DFT results

| crystal | space group | case | method | remark | result |
|---|---|---|---|---|---|
| β-WLa$_{2}$O$_{6}$ | P2$_{1}$2$_{1}$2$_{1}$, No. 19 | Ho at the La position, Wyck. 4a, frac. coords. 0.07 0.08 0.92, most defect-favoring growth limit | r²SCAN with HSE06 band edges | further charges may be stable | formation energy with Fermi level at valence band top (charge 0) 0.33 eV |
| CeYbSe3 | Cmcm | (011) surface, ending in Se over Se, Se and Ce2Yb2 | r²SCAN+rVV10 | - | tensile surface stress averaged over directions 1.1 N/m |